[a mean-field microkinetic model on rev-vdW-DF2 (worse than guessing on published processes)] thermal ALD of ScSi on Sc/Si-terminated ScSi(010) (axes c < a < b) from ScCp2Cl, then Si3H8, doses: 10 Pa for 2 s then 100 Pa for 10 s, with 5 s purges (remark: this model missed its lab check; the model has no silicide that is richer in Si; the model has no sink for the precursor's carbon, so any that stays limits growth; no growth of ScSi, with solid C favoured; that may be false, as this functional puts deposition too far uphill): net Sc deposition per ALD cycle at 400 °C = 0.00 atoms/nm²